First-principles data

- cesium tellurium iodide (Cs$_2$TeI$_6$) in Fm$\bar{3}$m: PET-MAD-S 1.6 (machine-learned potential) enthalpy of formation -1.1 eV atom⁻¹
- ordered SnS$_{1.5}$Se$_{0.5}$ in Pmn2$_1$: rVV10 enthalpy of formation -0.4 eV atom⁻¹
- Li2HgGeS2Se2 in C2: MS2 (remark: doubtful: it includes the strain energy of another functional's geometry) enthalpy of formation -0.8 eV atom⁻¹
- Al$_4$Ni$_3$Ag in Cmmm: hybrid DFT (HSE06) enthalpy of formation -0.5 eV atom⁻¹
- AlRuZr$_6$C$_4$ in P$\bar{6}$m2: PET-MAD-S 1.6 (machine-learned potential) enthalpy of formation -0.8 eV atom⁻¹
- ThZnLi$_2$Te$_4$ in P2/m: SCAN+rVV10 enthalpy of formation -0.9 eV atom⁻¹
- Ga$_3$ZnHf$_2$ in R$\bar{3}$m: PET-MAD-S 1.6 (machine-learned potential) enthalpy of formation -0.4 eV atom⁻¹
- GaPdLi$_2$ in F$\bar{4}$3m: PET-OMAD-S (machine-learned potential) enthalpy of formation -0.5 eV atom⁻¹